Simulation summary

Sr2Pb2MnFeTaWO12 (space group Cc) by r2SCAN -> volume per atom 13 Å3/atom
CrPoI (space group P21/m) by HSE06 -> calculated bandgap energy 1.2 eV
Fe5Co2Al7 (space group P2/m), (10-1) surface by r2SCAN -> E_surf 2.3 J/m²
CaAs2Se4 (space group C2) by r2SCAN -> E_form -0.7 eV/atom
MnAs (space group P4/nmm) by r2SCAN -> theoretical density 4.95 g/cm^3, signed distance to the hull of all other phases (positive above) 269 meV/atom, cohesive energy 3.23 eV/atom, N(EF) 0.19 per eV per atom; vs experimental value: MnAs (P63/mmc): density 6.3 g/cm³
ReFeNi2 (space group P4/mmm) by r2SCAN -> volume per atom 12 Å3/atom
Pb3ZrO5 (space group P21/m) by r2SCAN+rVV10 -> E_form -2.1 eV/atom
Mo(N3)2 (space group P-3m1), double counting: following, bands: r2scan, kelvin: 600 by r2SCAN+DMFT at 600 K, paramagnetic -> gap in the paramagnetic DMFT spectral function 0.0 eV, m*/m_band (DMFT) 1.13, DMFT Sommerfeld coefficient Cel/T per formula unit 5.8 mJ/(mol K²), largest persistent on-site moment along one axis in the paramagnetic DMFT solution 0.16 μB, maximum root-mean-square z component of the instantaneous local moment in DMFT 1.59 μB